{"compound": "PtTe", "space_group": "R3̄m, no. 166", "system": "substitutional bromine on the tellurium site, site fraction 1/14", "method": "LDA", "remark": "doubtful: it includes the strain energy of another functional's geometry", "ΔE_sub [eV]": -0.2}
{"compound": "Ge9Si", "space_group": "R3m", "system": "Sb substituting for Ge (site 4 of 9), 1 in 36", "method": "PBEsol", "remark": "doubtful: it includes the strain energy of another functional's geometry", "ΔE_sub [eV]": 0.7}
{"compound": "MoS₄Ta", "space_group": "P6̄m2, no. 187", "system": "substitutional indium on the molybdenum site, site fraction 1/4", "method": "PET-OMat-S (machine-learned potential)", "remark": "doubtful: it includes the strain energy of another functional's geometry", "ΔE_sub [eV]": 4.1}
{"compound": "rutile-type O₂Si", "system": "substitutional antimony on the silicon site, site fraction 1/8", "method": "r2SCAN+D3(BJ)-ATM", "ΔE_sub [eV]": 8.4}
{"compound": "TaNb2C3", "space_group": "P-3m1", "system": "W substituting for Nb, 1 in 8", "method": "PBEsol", "ΔE_sub [eV]": 1.6}
{"compound": "LaNbO₄", "space_group": "I4₁/a, no. 88", "system": "substitutional titanium on the niobium site, site fraction 1/4", "method": "PBE", "remark": "doubtful", "ΔE_sub [eV]": 1.8}
{"compound": "MoSTe", "system": "substitutional antimony on the tellurium site in a sheet, site fraction 1/12", "method": "SevenNet-l3i5 (machine-learned potential)", "ΔE_sub [eV]": 0.2}
{"compound": "AlO₃Ti", "space_group": "R3̄, no. 148", "system": "substitutional lead on the titanium site, site fraction 1/8", "method": "PBE", "ΔE_sub [eV]": 5.4}
{"compound": "HgSeTeZn", "space_group": "R3m, no. 160", "system": "substitutional phosphorus on the tellurium site, site fraction 1/7", "method": "SevenNet-0 (machine-learned potential)", "ΔE_sub [eV]": 0.5}
{"compound": "ordered Cd₀.₅Zn₀.₅O", "space_group": "P3m1, no. 156", "system": "substitutional iron on the zinc site, biaxially strained by -0.75% in the ordered crystal's own (0001) plane, 1 out of 9", "method": "PBEsol", "remark": "doubtful", "ΔE_sub [eV]": 0.8}
{"compound": "Ti3Sb", "space_group": "Pm-3n", "system": "Pb substituting for Sb, 1 in 8", "method": "PET-MAD-S 1.6 (machine-learned potential)", "ΔE_sub [eV]": 1.3}
{"compound": "Sn2S3Se", "space_group": "R-3m", "system": "Br substituting for Se, 1 in 4", "method": "SevenNet-l3i5+D3(BJ) (machine-learned potential)", "ΔE_sub [eV]": -0.9}
{"compound": "ordered K₀.₅Na₀.₅I", "space_group": "R3̄m, no. 166", "system": "substitutional chlorine on the iodine site, site fraction 1/14", "method": "PBEsol", "ΔE_sub [eV]": -0.6}
{"compound": "AlAsIn₂Sb₂", "space_group": "Imm2, no. 44", "system": "substitutional zinc on the aluminum site, biaxial ε_∥ = -4.5% on (001) ≡ {001}_tet, doping level 1/5", "method": "PET-OMAD-S (machine-learned potential)", "ΔE_sub [eV]": 0.4}
{"compound": "LiZnN", "space_group": "F-43m", "system": "Hg substituting for Li, 1 in 16", "method": "r2SCAN+D3(BJ)", "remark": "doubtful: it includes the strain energy of another functional's geometry", "ΔE_sub [eV]": 6.0}
{"compound": "Cd₂HgTe₄Zn", "space_group": "P3m1, no. 156", "system": "substitutional bismuth on the tellurium site (next to 3 Hg and 1 Zn), site fraction 1/16", "method": "PBEsol", "ΔE_sub [eV]": 1.2}